First-principles data

At the r²SCAN ΔSCF level, an O atom (neighbours Ga at 1.90 Å (which has 4 O), In at 2.10 Å (4 O), In at 2.11 Å (4 O); 2.5 Å from the defect) at an O vacancy holding one H (charge +1; as H on metal; the missing O was bonded to 2 In and 1 Ga; nearest metals Ga at 1.9 Å, In at 2.1 Å, In at 2.5 Å, Ga at 3.3 Å and In at 3.7 Å) in a-InGaZnO4 at a low density of 4.75 g/cm³ (remark: not checked against measurements; a learned potential made the glass; without the cell's charged background, about 0.2 eV higher per unit of positive charge) shows a ΔBE(O 1s) relative to the O mean in the defect-free film of 0.57 eV.